Simulation summary

| Formula | Symmetry | System | Functional | Remark | Result | expt. |
|---|---|---|---|---|---|---|
| SiGe | C2/m, #12 | neutral V_{Ge} (site 2 of 3), periodic cell with 36 atoms | MS2 | - | calculated energy of the lowest unoccupied state relative to the highest occupied state 0.000 eV | - |
| GaAl3N4 (gallium aluminum nitride) | P-43m, #215 | S_{N}, substitution level 1/16 | PBE+D3 | doubtful | total magnetic moment per cell 0.313 Bohr magnetons; max. atomic spin moment ms 0.009 Bohr magnetons | - |
| Ni2GeSi | Pmn2_1, #31 | - | LDA | - | mean atomic volume 12.2 A^3/atom | - |
| Al5P4As | I-4, #82 | - | HSE06@PBE | - | calculated maximum gap around the Fermi energy 2.243 eV; calculated energy of the lowest unoccupied state relative to the highest occupied state 2.243 eV | - |
| Ca2In | Pnma | (010) surface, 5.3 Å film | r²SCAN | doubtful: it includes the strain energy of another functional's geometry | specific surface energy 0.58 J/m^2 | - |
| C4As3PTe2 | - | sheet | GGA-PBEsol | - | density of states within about 0.4 eV of the Fermi energy 0.236 states/eV per atom; ΔE_mix vs. isostructural 2D C2As2Te and 2D C2P2Te -0.573 meV per atom | - |
| WTaO4 (tungsten tantalum oxide) | P-42_1m, #113 | F_{O} (next to 2 Ta and 1 W), substitution level 1/16 | r2SCAN+rVV10 | - | substitution energy 0.27 eV | - |
| GaTe (gallium telluride) | - | Bi_{Te} in a sheet, substitution level 1/18 | GGA-PBEsol | doubtful | total magnetic moment per cell 0.500 Bohr magnetons; max. atomic spin moment ms 0.051 Bohr magnetons | - |
| Hg2ZnTe3 | - | (010) film, about 13 Å thick ({110} on the underlying cubic axes) | GGA-PBEsol | - | calculated electronic band gap 0.72 eV | - |
| rock-salt SrTe | Fm-3m | (110) surface, 7.0 Å film | GGA-PBEsol | - | specific surface energy 0.69 J/m^2 | - |
| TaWS2Se2 | P3m1, #156 | neutral V_{S} (next to 3 W), 24-atom supercell, elemental reference states | GGA-PBE | doubtful: it includes the strain energy of another functional's geometry | energy of formation 3.45 eV | - |
| SnGeO4 | P-42_1m, #113 | (001) surface, 12.2 Å thick film | HSE | - | calculated smallest direct gap 1.703 eV | - |
| CdI2-type GeI2 | P-3m1 | sheet, 2 layers | rev-vdW-DF2 | - | ionisation energy 6.06 eV | - |
| 1T-TiSe2 | - | - | PBE+D2 | - | density of states within about 0.2 eV of the Fermi energy 0.297 states/eV per atom; Fermi velocity averaged over the Fermi surface 3.805 10⁵ m/s | - |
| AuGaTe2 (gold gallium telluride) | P3m1, #156 | neutral Ga_{i}, 36-atom supercell, elemental reference states | PET-OMat-S (machine-learned potential) | - | energy of formation 0.06 eV | - |
| In3GaO6 | R3 | W substituting for In (site 3 of 3), 1 in 12 | AM05 | doubtful: the moment doesn't fit the electron count, so bands are partly filled on this k-mesh | total magnetic moment per cell 1.296 Bohr magnetons; max. atomic spin moment ms 0.770 Bohr magnetons | - |
| InAl3 | P63/mmc | - | GGA-PBE | - | calculated electronic band gap 0.00 eV | - |
| TiPdSi2 (titanium palladium silicide) | Pmc2_1, #26 | (010) surface, 9.5 Å thick film | GGA-PBE | - | density of states within about 0.2 eV of the Fermi energy 0.557 states/eV per atom | - |
| CdZnO2 (cadmium zinc oxide) | Cm, #8 | (010) surface, 5.1 Å thick film | GGA-PBE | - | calculated electronic band gap 1.03 eV | - |
| Bi2S3 | R-3m | Sb substituting for S (3-fold site), 4.76% Sb | r2SCAN+D3(BJ) | - | total magnetic moment per cell 0.994 Bohr magnetons; max. atomic spin moment ms 0.156 Bohr magnetons | - |
| delafossite CuInO2 | R-3m, #166 | Hg_{In}, substitution level 1/7 | LDA | - | total magnetic moment per cell 0.998 Bohr magnetons; max. atomic spin moment ms 0.103 Bohr magnetons | - |
| intermetallic NiCu5 | C2/m, #12 | (100) surface, 8.2 Å thick film | r2SCAN+rVV10 | doubtful: it includes the strain energy of another functional's geometry | specific surface energy 1.92 J/m^2 | - |
| Sc3In2AlN6 (scandium indium aluminum nitride) | Cm, #8 | - | GGA-PBEsol | - | a-axis lattice constant 10.43 Å; lattice parameter b 3.174 Å; c 9.014 Å | - |
| cubic AlP | - | - | GGA-PBEsol | - | mean atomic volume 20.5 A^3/atom | - |
| TiSi (titanium silicide) | Cmmm, #65 | (100) surface, 5.4 Å thick film | GGA-PBEsol | - | WF 3.98 eV | - |
| TiSn2SiO8 | P3m1, #156 | - | GGA-PBE | doubtful: it includes the strain energy of another functional's geometry | ΔH_mix relative to TiSi3O8 (P3m1) and TiSn3O8 (P3m1) 8.746 meV per atom | - |
| MoGeSi | Cmcm, #63 | (001) surface, 4.6 Å thick film | optB88-vdW | - | density of states within about 0.2 eV of the Fermi energy 0.765 states/eV per atom | - |
| LiBC5 | Amm2, #38 | neutral V_{C} (site 3 of 3), periodic cell with 28 atoms | GGA-PBE | - | average outward movement of the atoms coordinating the defect site 0.048 Å; maximum host-atom displacement 0.171 Å | - |
| α-PbO2-type GeO2 | - | - | GGA-PBE | doubtful: it includes the strain energy of another functional's geometry | heat of formation -1.56 eV/atom | GeO2 (phase not stated): formation enthalpy = -560.8 kJ/mol |
| Bi4AsTe2Se2Br | Cm, #8 | - | PBE+D3 | doubtful: it includes the strain energy of another functional's geometry | heat of formation -0.27 eV/atom | - |
| intermetallic NbWAl6 | P4/mmm, #123 | neutral V_{Nb}, 32-atom supercell, elemental reference states | GGA-PBEsol | - | energy of formation 2.35 eV | - |
| KNa4Cl5 (potassium sodium chloride) | C2/m, #12 | Cd_{Na} (site 1 of 2), substitution level 1/12 | PBE+D3 | - | calculated maximum gap around the Fermi energy 3.093 eV; calculated energy of the lowest unoccupied state relative to the highest occupied state 0.147 eV | - |